| Formula | Space group | Functional | Density of states N(E) averaged over approximately E_F ± 0.2 eV [states/eV per atom] | Mean Fermi speed [10⁵ m/s] |
|---|---|---|---|---|
| La2InCd | P4/mmm | SCAN | 1.011 | 2.588 |